Calculated properties

formula  symmetry  case  experiment  theory  remark  result
cubic perovskite CsYbCl3  -  +0.8% uniaxial strain along [110]  -  DFT-HSE06  -  calculated E_gap 3.2 eV
monoclinic CdZn2STeSe  No. 5  -  -  DFT-PBEsol  without LO-TO splitting  top zone-centre optical mode 282 1/cm
Hf2MnIr  Fm-3m  -  -  DFT-r2SCAN  doubtful  mean carrier speed at the Fermi energy 4.126 10⁵ m/s
RbKO  F-43m  -  -  DFT-HSE06  -  calculated E_gap 2.9 eV
orthorhombic Ca5MgGe2O2  No. 44  -  -  DFT-HSE06  -  formation enthalpy -1.5 eV atom⁻¹
MgLu2O4  Fd-3m  -  -  DD-RSH-CAM  -  calculated E_gap 7.3 eV
monoclinic Cs2AcLaS3O  No. 6  -  -  DFT-r2SCAN  -  calculated E_gap 2.8 eV
trigonal Cs2LiScCl6  No. 164  on the lattice of Cs2LiAlCl6  -  DFT-r2SCAN  -  lowest ω_opt(Γ) (< 0 if imaginary) 44.51 1/cm; direction-averaged optical dielectric constant 2.890; directionally averaged long-wavelength refractive index 1.700; birefringence n_∥ − n_⊥ relative to the optic axis 0.020
rhombohedral Y2InS  No. 166  on the lattice of Sc2InS  -  DFT-r2SCAN  -  average nearest-neighbor distance 2.708 Å; mean Y-site bond distance (CN = 3) 2.610 Å
monoclinic Mg6SSe2Te3  No. 6  +2.4% biaxial strain in the (100) plane, other dimensions held  -  DFT-r2SCAN  -  calculated minimum direct band gap 2.513 eV
hexagonal SrAg3AlGa  No. 194  -  -  MACE-MPA-0 (machine-learned potential)  -  mean atomic volume 22 Å³/atom
Cs2KCuF6  Fm-3m  -  -  DFT (LDA)  -  max. atomic spin moment m_s 1.019 μ_B
MgScTi  P4/nmm  on the lattice of MgScZr  -  optB88-vdW  -  calculated E_gap 0.0 eV
rhombohedral LaAgSeTe  No. 166  -  -  r2SCANh  -  calculated minimum direct band gap 2.410 eV
monoclinic Cd2Zn2SeTe3  No. 8  -  -  DFT (LDA)  -  calculated E_gap 0.3 eV
NiAg2Sn2  P-6m2  on the lattice of NiCu2Sn2  -  PET-OMat-S (machine-learned potential)  -  lowest ω_opt(Γ) (< 0 if imaginary) 92.60 1/cm
trigonal TiSiC2  No. 156  at 12 GPa  -  GLLB-SC  -  calculated minimum direct band gap 2.000 eV
triclinic BaSrB2S5  No. 1  -  -  DFT-HSE06  -  calculated E_gap 3.5 eV
GaGeO3  P-31m  -1.2% uniaxial strain along [11-20]  -  DFT (LDA)  -  mean atomic volume 12 Å³/atom
trigonal Fe3TiSi2  No. 164  -  -  DFT-PBEsol  -  formation enthalpy -0.8 eV atom⁻¹
orthorhombic In2Al3As2Sb3  No. 44  -  -  DFT-r2SCAN  -  reciprocal of the direction-averaged inverse hole effective mass 0.165 m0
trigonal Ga2NAs  No. 156  -  -  DFT-PBEsol  doubtful  intraband plasma frequency ω_p (E ∥ c) 1.942 eV; bulk resistivity × MFP, c direction 77.43 10⁻¹⁶ Ω m²
rhombohedral SrBaAsCl  No. 160  -  -  GLLB-SC  -  calculated minimum direct band gap 3.041 eV
triclinic In3AuO6  No. 2  -  -  DD-RSH-CAM  -  calculated E_gap 3.3 eV
tetragonal Hf2ZrGeO8  No. 82  -  -  DFT-HSE06  -  formation enthalpy -3.1 eV atom⁻¹
Cu2SnBr6  R-3  at 4 GPa  -  PET-MAD-S 1.6+D3(BJ) (machine-learned potential)  -  mean atomic volume 23 Å³/atom
rhombohedral NaYSeTe  No. 160  -  -  mTASK  -  reciprocal of the direction-averaged inverse hole effective mass 0.524 m0
orthorhombic Sc2Ni2Si  No. 71  -0.75% biaxial strain in the (001) plane  -  DFT-r2SCAN  -  lowest ω_opt(Γ) (< 0 if imaginary) 166.0 1/cm
orthorhombic SnS2 (tin(IV) sulfide)  No. 60  -  SnS2 (P-3m1): formation enthalpy -40 kcal/mol (298 K)  AM05  -  formation enthalpy -0.2 eV atom⁻¹
tetragonal HfVAl6  No. 123  -  -  DFT-HSE06  -  single-crystal elastic constant C33 253.0 GPa; single-crystal elastic constant C44 107.7 GPa; ν (Hill average) 0.167; longitudinal sound velocity v_l (polycrystalline) 7.080 km s⁻¹; polycrystalline shear wave velocity 4.476 km s⁻¹; Θ_D (elastic) 584.6 K
monoclinic MnWPt10  No. 12  -  -  HSEsol  not the ground state  mean atomic volume 15 Å³/atom
tetragonal YScGa2N4  No. 123  -  -  PET-OMat-S (machine-learned potential)  -  G_H 119.0 GPa; isotropic Young's modulus in the Voigt–Reuss–Hill (VRH) scheme 288.5 GPa; single-crystal elastic constant C11 308.6 GPa; single-crystal elastic constant C12 93.75 GPa; single-crystal elastic constant C13 101.4 GPa; single-crystal elastic constant C33 291.1 GPa